Simulation summary

When the band of the rock of AsH2 bonded to Si (one mode per cell) at the reacting site after the step AsH3(g) → AsH2* + H* (at the two atoms of one dimer (bare Si and bare Ge)) on (2×1) reconstruction of clean Si(001) (2.4 nm² cell) is calculated with PBEsol (remark: not checked against measurements; the product may have lower forms; rough, from few k-points), the IR band intensity per simulation cell (sum over both field directions parallel to the surface) is 56 km/mol. We ran PBEsol on the band of the rock of CH3 bonded to Si (mixed with the antisymmetric Si-C stretch of CH3 bonded to Si; the 3rd highest in wavenumber of 3 such; 3 modes per cell) at the reacting site after the step O-H* + SiMe3(OEt) → O-SiMe3* + EtOH on amorphous SiO2 surface carrying 4.1 × 10¹⁴ OH/cm² (1.5 nm² cell) (remark: not checked against measurements; one small patch, and a learned potential made the glass; the product may have lower forms) and found that its IR intensity per cell with the field normal to the surface is 0.4 km/mol. We ran r2SCAN+rVV10 on the band of the antisymmetric deformation of CH3 bonded to N (mixed with the antisymmetric deformation of CH3 bonded to C; scissor of CH2 bonded to C and N; 6 modes per cell) at the reacting site after the step N-H* + Hf(NEtMe)4 → N-Hf(NEtMe)3* + HNEtMe on β-Si3N4(0001) with 6.0 NH2/nm² and 6.0 NH/nm² (1.5 nm² cell) (remark: not checked against measurements; the product may have lower forms) and found that its IR intensity per cell with the field normal to the surface is 8.6 km/mol.